DFT results

r2SCAN+rVV10 run on O-precovered W(110) (θ = 0.5 ML, threefold hollows, 2×1 structure), tetrakis(dimethylamido)hafnium adsorbed on a full inhibitor layer of (dimethylamino)trimethylsilane (bound by SiMe3(NMe2) → SiC3H9* + C2H6N*; 1.2 per nm²), 1.70 nm² periodic slab model finished: shortest distance from the molecule's Hf to an inhibitor's H = 3.11 Å, height of the precursor Hf atom above the topmost heavy atom of the undisturbed layer = 2.4 Å, q_Bader of the adsorbed molecule = 0.01 e